{"formula": "BaAl2Se2Te2", "sg": "Cccm", "xc": "LDA", "remark": "doubtful: it includes the strain energy of another functional's geometry", "heat of formation [eV atom⁻¹]": -1.05}
{"formula": "Mg2AuIn", "sg": "P4/mmm", "xc": "LDA", "heat of formation [eV atom⁻¹]": -0.37}
{"formula": "Cu₃TaS₃Te", "sg": "R3m", "xc": "rSCAN", "remark": "doubtful: it includes the strain energy of another functional's geometry", "heat of formation [eV atom⁻¹]": -0.65}
{"formula": "La₂Ir₃Ga", "sg": "R3̄m", "xc": "HSE", "remark": "doubtful: it includes the strain energy of another functional's geometry", "heat of formation [eV atom⁻¹]": -0.85}